Simulation summary

crystal	space group	system	functional	remark	result
In2AlGaAs2Sb2	Pm	on the lattice of In2AlGaP2Sb2	HSE06 hybrid DFT	-	calculated lowest direct band-gap energy E_dir 0.738 eV
B19 TiAu	Pmma, #51	-	MACE-MPA-0 (machine-learned potential)	without LO-TO splitting	highest phonon wavenumber at q = 0 (without LO–TO splitting) 190 cm-1
K2PbI4	C2/m, #12	-	HSE06 hybrid DFT	-	formation energy from the elements -1.30 eV/atom
B3 BeSe	-	shear strain of +3% between the [001] and [110] directions	r2SCAN meta-GGA	-	lowest zone-centre optic mode frequency (negative when imaginary) 480.9 cm-1; lattice thermal conductivity at 300 K, averaged over x, y and z 97.40 W/m·K; average κ_L at 300 K (isotopically pure) 227.5 W/m·K
MgZn2S2Te	P3m1, #156	-	PET-MAD-S 1.6+D3(BJ) (machine-learned potential)	-	formation energy from the elements -1.06 eV/atom
CsCa4P2As	P4/mmm, #123	-	PET-MAD-S 1.6 (machine-learned potential)	-	elastic stiffness constant C44 2.55 GPa; isotropic Poisson ratio (VRH) 0.274
AgAl3	Pmmm, #47	-	GGA-PBEsol	doubtful	mean Fermi velocity ⟨v_F⟩ 11.45 10⁵ m/s
Ba2AgCuAs2	P-6m2, #187	-	SevenNet-0 (machine-learned potential)	-	VRH shear modulus G 17.86 GPa; polycrystalline Young's modulus (Hill) 47.09 GPa; elastic stiffness constant C11 74.00 GPa; elastic stiffness constant C12 40.10 GPa; elastic stiffness constant C13 27.31 GPa; elastic stiffness constant C33 58.79 GPa
Al2Te5	Cmc21, #36	-	HSE06+D3	-	a-axis lattice constant 4.143 Å; cell length b 16.06 Å; unit-cell parameter c 13.96 Å; ρ_calc 4.950 g/cm3; nearest-neighbor distance averaged over all atoms 2.655 Å; minimum first-shell coordination distance d_min of Te 2.563 Å
Sr2MgS3	P-3m1	-	HSE06 hybrid DFT	-	a-axis lattice constant 4.072 Å; unit-cell parameter c 9.985 Å; ρ_calc 3.425 g/cm3; nearest-neighbor distance averaged over all atoms 2.845 Å
RhClI2	C2/m	-	r2SCAN+D3(BJ)	-	mean atomic volume 29.8 Å3/atom
SiGe	Iba2, #45	-	BEEF-vdW	-	formation energy from the elements 0.20 eV/atom